Calculated properties

At the r2SCAN+D3(BJ)-ATM level, a Te substitutional on I (site 2 of 2) in β-BiI (1 out of 12) (remark: doubtful: it includes the strain energy of another functional's geometry) shows a ΔE_sub of 1.20 eV.